Computed values

HSE06 gives an O atom (bonded to 3 Al at 1.76 to 1.90 Å; 4.1 Å from the defect's centre; 2.8 Å into the amorphous Al2O3 from the interface) at an O vacancy (charge 0; 5.8 Å into the amorphous Al2O3 from the interface) in a stack of Al2O3/In0.5Ga0.5As(001) with the substrate ending in a cation plane (remark: one small model of the interface; the alloy is an ordered stand-in) a ground-state intrinsic atomic orbital charge q_IAO of O of -0.91 e.
r2SCAN-D4//ωB97X-D3(BJ) predicts that the gas-phase dissociation GeCl3(NSi2H6) → GeCl2(NSi2H6) + Cl (remark: not checked against measurements) has a BDE at 0 K of 3.79 eV.
DD-PBE0 on HSE06 geometries gives a hafnium interstitial defect in Si (charge +2, spin 1, about C3v symmetry, nucleus: Si with 4 Si at 2.35 to 2.52 Å and 1 Hf at 2.78 Å, 2.78 Å from the atom with the most spin, mean of 3 alike) (remark: the ground state is unsure) a spin-up minus spin-down electron count in the atom's Voronoi cell of 0.079 electrons.
HSE06-D3(BJ)//r2SCAN+rVV10 predicts that a-HfO2 surface, F surface density 6.7 nm⁻² (1.19 nm² surface cell) (remark: one patch of a glass that a learned potential made; the surface is metastable, as it has a lower form) has a VBM position of the slab on the absolute vacuum scale of -7.78 eV and a LUMO energy of the slab with respect to the vacuum level of -2.34 eV.
r2SCAN-D4//ωB97X-D3(BJ) gives the gas-phase DEA pathway from Ga(SH)3 to the fragment anion SH⁻ and its neutral counterpart Ga(SH)2 (remark: not checked against measurements) a thermochemical onset at 0 K of 1.15 eV.
PBEsol gives Ti_4 cluster on the clean Ta-terminated θ-TaN(0001) surface (most stable structure that is 3D or stands on the surface) a minimum Ti–Ti distance within the cluster of 2.37 Å, a closest contact with a surface Ta atom of 2.47 Å, a Σq_Bader over the cluster atoms of 1.22 e, a net spin magnetization of the cluster by Hirshfeld partitioning of 0.0 μ_B and an E_adh (vs. isolated cluster at its as-adsorbed geometry, positive if bound) of 11.85 eV.
LAK on r2SCAN geometries gives an O atom (bonded to 2 In, 1 Ga and 1 Zn at 1.91 to 2.35 Å) in low-density amorphous InGaZnO4 (5.24 g/cm³) (defect-free quenched configuration #2) (remark: such values missed their lab check; a learned potential made the glass) a ¹⁷O quadrupole coupling constant (C_Q) of 3.30 MHz.
transition-state theory on PBE0-D3(BJ) on r2SCAN+rVV10 geometries gives one H2 molecule in amorphous SiO2 (low density) (remark: not checked against measurements; the glass is a bond-switching model; may be far too high, as there is hardly a barrier; uncertain by an order of magnitude or more; a real film may be far more permeable; in some cells the top is approximate, as no saddle converged, or one of the path's saddles is unconfirmed, so the barrier may be too low) a log10 P (P in mol m⁻¹ s⁻¹ Pa⁻¹, dilute gas, 25 °C, median of 5 cells) of -11.6, a log10 P (P in mol m⁻¹ s⁻¹ Pa⁻¹, dilute gas, 200 °C, median of 5 cells) of -11.7, a log10 P (P in mol m⁻¹ s⁻¹ Pa⁻¹, dilute gas, 400 °C, median of 5 cells) of -11.7 and a log10 P (P in mol m⁻¹ s⁻¹ Pa⁻¹, dilute gas, 900 °C, median of 5 cells) of -11.6.
r2SCAN with a full core hole gives an O atom (neighbours Zn at 2.04 Å (which has 4 O), In at 2.15 Å (5 O), In at 2.18 Å (5 O), In at 2.26 Å (6 O)) in In-Zn-O in the amorphous phase (In:Zn at. ratio 1:3) (pristine structure from quench run 4, 1 eV line broadening, absolute energy scale set by the measured peak of ZnO) (remark: such values missed their lab check; a learned potential made the glass) an O K-edge absorption onset at a cross section of 0.25 Mb of 532.01 eV, an O K-edge XAS centroid (528–548 eV) of 538.12 eV, an energy of the 1st of 3 peaks in the oxygen K-edge X-ray absorption spectrum of 533.6 eV, an O K-edge absorption peak energy (2nd of 3 peaks) of 537.3 eV and an O K-edge XAS peak energy E_peak (3rd of 3) of 546.9 eV.
HSE06 predicts that O interstitial in amorphous In-Zn-O (In:Zn = 1:2) (at a site where it rests at charge 0 as a peroxide ion, with O bonded to In at 2.23 Å, In at 2.32 Å, and O bonded to In at 2.19 Å, In at 2.29 Å, In at 2.41 Å, Fermi level at the conduction band minimum, against ½O2) (remark: a learned potential made the glass; not checked against measurements, and a related check on crystals missed; a single hole may be bound too weakly; one site in one model) has an E_f (q = -1) of 0.48 eV.
DD-RSH-CAM gives Ga on B's site in h-BN (space group P63/mmc) an ε(+1/0) − Ev of 0.67 eV, an Ec − ε(+1/0) of 6.06 eV, an ε(0/-2) − Ev of 5.59 eV and an Ec − ε(0/-2) of 1.14 eV.
transition-state theory on PBEsol with r2SCAN+rVV10's prefactor gives an isolated W adatom on Ru(0001) under 1.5% biaxial compressive strain (remark: not checked against measurements) a rate constant k_hop(25 °C) per path, easiest direction of 40 s⁻¹, a rate constant k_hop(100 °C) per path, easiest direction of 5900 s⁻¹, a rate constant k_hop(250 °C) per path, easiest direction of 1.7e+06 s⁻¹ and a rate constant k_hop(400 °C) per path, easiest direction of 4.1e+07 s⁻¹.